Simulation summary

1. AgInS<sub>4</sub>Zr [No. 74]: HSE06 + SOC n<sub>i</sub> at 900 K 1.4e+16 per cm³